[RPBE//rev-vdW-DF2] AlH2Br(a) → AlHBr(a) + H(a) on the Mo(110) facet (remark: this method puts whole depositions too far uphill; a bond is so stretched that an adsorbate may be little more than its pieces): reaction energy (each species adsorbed separately) = 0.09 eV
[r²SCAN+rVV10//rev-vdW-DF2] the reaction cyclo[C(CHC)CH(O)CHCHCHCH]* + O* → cyclo[C(CHC)CH(O)CHCCHCH]* + OH* on Ru(10-11) (remark: not checked against measurements): reaction energy (each species adsorbed separately) = 0.52 eV
[ωB97M-V//r²SCAN+rVV10] amorphous SiO2 with 4.1 OH per nm², reaction [C2H3O2]* + Ru(dmpd)2 → dmpd* + [C2H3O2]Ru(dmpd) (Ru(dmpd)2 = bis(2,4-dimethylpentadienyl)ruthenium) at a full inhibitor layer of acetic acid (bound by AcOH + OH* → C2H3O2* + H2O; 3.4 per nm²), less one molecule per cell,, 1.45 nm² cell (remark: not checked against measurements; a spectator ligand has slipped on or left its metal; one patch of a glass that a learned potential made; the slab has a lower form): reaction energy (from the separated reactants to the adsorbed products) = 0.82 eV